formula	symmetry	case	functional	remark	result
Sc-Au-Zn-Ga compound Sc4AuZnGa2	R-3m	neutral antisite Sc on the Au sublattice (Sc_Au), 32-atom cell, from the pure elements	HSE	doubtful: it includes the strain energy of another functional's geometry	formation energy E_f 2.34 eV
pyrochlore Y2V2O7	-	Sc substitutional on vanadium (Sc_V), 1 in 8	GGA-PBEsol	-	N(E) within ~0.4 eV of E_F 0.377 states/eV per atom; spin polarization ratio near the Fermi energy 94.56 %; total magnetic moment per cell 6 μB; maximum spin magnetic moment on a single atom 0.892 μB
Pb2ZrTiO6	R3m	Sb substituting for Pb (site 2 of 2), 1 in 8	MACE-MPA-0 (machine-learned potential)	-	substitution energy 0.66 eV
La3GeS2	Immm	-	HSE	-	calculated electronic band gap 0.00 eV
Cs2TaBr2Cl2I2	Fmmm	-	r²SCAN-L	-	excess enthalpy over a mechanical mixture of I4/mmm Cs2TaCl4I2 and I4/mmm Cs2TaBr4I2 -1.368 meV per atom
Sc9ZrAl2	P4/mmm	Ge substituting for Al, 1 in 4	r²SCAN	-	a 4.444 Å; c-axis length 13.61 Å; average of the 12 shortest interatomic distances from the doping site 3.136 Å; ΔV/V (per-atom volumes) -0.918 %
Fe2PdNi	I4/mmm	-	GGA-PBEsol	-	bulk modulus B_0 204 GPa
Sr8ZnBi5	I-4	-	r²SCAN	-	N(E) within ~0.4 eV of E_F 0.387 states/eV per atom
BaInAlTe4 (barium indium aluminum telluride)	P4/nbm	-	HSE	-	a 8.685 Å; c-axis length 7.038 Å; ρ_calc 4.939 g/cm^3; mean nearest-neighbour (NN) spacing 2.806 Å; average distance between Ba and its 8 nearest neighbours 3.618 Å
Ta2RuCoSi2 (tantalum ruthenium cobalt silicide)	R-3m	(11-20)-oriented surface, 7.8 Å film	BEEF-vdW	-	electron work function 4.65 eV
YRe4Si2	P42/mnm	(001) surface, 4.1 Å film	HSE12s	doubtful: it includes the strain energy of another functional's geometry	surface energy per unit area 3.13 J/m2
La3S4	I-43d	Br substituting for S, 1 in 16	LDA	doubtful: the average over energy may be far from the value at the Fermi level itself, and can even change the other way	N(E) within ~0.4 eV of E_F 0.689 states/eV per atom
Fr5Br2I3	C2/m	-	HSE	-	average distance between Br and its 6 nearest neighbours 3.803 Å
Hf-Cu-In compound Hf2CuIn	I4/mmm	(100)-oriented surface, 11.0 Å film	SOGGA	-	electron work function 4.05 eV
Sr-La-Cu compound SrLa2Cu6	-	(10-10) film, about 13 Å thick ({11-20} on the underlying hexagonal axes), with Ni for the outermost Cu	HISS	-	N(E) within ~0.2 eV of E_F 0.302 states/eV per atom
tetrataenite (NiFe)	-	Nb substitutional on Fe (Nb_Fe), 1 in 16	GGA-PBEsol	-	a 2.477 Å; c-axis length 3.561 Å; average of the 12 shortest interatomic distances from the doping site 2.540 Å; ΔV/V (per-atom volumes) 1.554 %
Sb6Se2Te7	P1	-	HSEsol	-	calculated largest eigenvalue gap in the neighborhood of the Fermi level 0.265 eV; calculated electronic gap between occupied and empty levels 0.265 eV
Mg-Hf-Ni compound Mg3HfNi4	P4/mmm	(110)-oriented surface, 10.9 Å film	r²SCAN	-	calculated electronic band gap 0.00 eV
Pt-In compound Pt2In3	P-3m1	Sc substitutional on Pt (Sc_Pt), 1 in 12	r²SCAN	-	a 4.619 Å; c-axis length 5.589 Å; average of the 11 shortest interatomic distances from the doping site 2.952 Å; ΔV/V (per-atom volumes) 2.317 %
Ga4NP3	P3m1	(11-20) surface, 9.2 Å film	r²SCAN	-	surface energy per unit area 0.48 J/m2
Cs2NaCrF6 (cesium sodium chromium fluoride)	Fm-3m	neutral Cr monovacancy (V_Cr), 40-atom cell	GGA-PBEsol	-	total magnetic moment per cell 6 μB; maximum spin magnetic moment on a single atom 1.885 μB
MgCdSSe	Pmc21	(010)-oriented surface, 7.2 Å film	HSE	-	conduction band minimum below the vacuum level 3.76 eV
LaY5As6	C2/m	(010) surface, 12.3 Å film	GGA-PBEsol	-	N(E) within ~0.2 eV of E_F 0.286 states/eV per atom
Pt6Ge3Si	C2/m	neutral antisite Pt on the Ge sublattice (Pt_Ge) (8-fold site), 30-atom cell	r²SCAN	-	N(E) within ~0.4 eV of E_F 0.324 states/eV per atom